NH2-terminated α-cristobalite SiO2(101) at 4.9 NH2 nm⁻², etch step (*O)3Si(NH2) + HCl(g) → (*O)3SiCl + NH3(g) (HCl replacing NH2), 1.63 nm² cell by r2SCAN+rVV10 (remark: the saddle covers only a later part of the step; the surface is metastable, as it has a lower form) → Si-Cl distance at the transition state (a bond that the reaction forms) 2.08 Å, N-H distance at the transition state (a bond that the reaction forms) 1.01 Å, scissile Cl–H bond length in the transition structure 2.60 Å, scissile Si–N bond length in the transition structure 2.90 Å